Simulation summary

1. IrRuO4 [No. 65]: vdW-DF2 volume 11.5 Å³/atom
2. quartz (silica) [No. 154], -3% isotropic strain within the (0001) plane: BKS (force field) lowest optical phonon at the zone centre (negative if imaginary) 184.8 cm⁻¹
3. zirconium germanate [No. 125]: MACE-MPA-0+D3(BJ) (machine-learned potential) bulk modulus 227 GPa; vs experiment: ZrGeO4 (I41/a): bulk modulus 238 GPa
4. barium hexaboride [No. 221]: r2SCAN meta-GGA (remark: without LO-TO splitting) top optical phonon 1106 cm-1
5. PbCd2V2O8 [R-3m]: PBE+U volume 13.8 Å³/atom
6. Cd7HgS6Te2 [No. 156], -1% isotropic strain within the (0001) plane: DFT (PBEsol) volume 26.7 Å³/atom
7. gamma-MoC [P-6m2]: MACE-MPA-0 (machine-learned potential) shear modulus (Hill average) 146.3 GPa, Young's modulus (Hill average) 387.4 GPa, elastic constant C11 548.4 GPa, elastic constant C12 225.7 GPa, elastic constant C13 258.1 GPa, elastic constant C33 758.3 GPa
8. NaPSeTe [No. 156]: DFT (PBE) calculated smallest direct gap 0.236 eV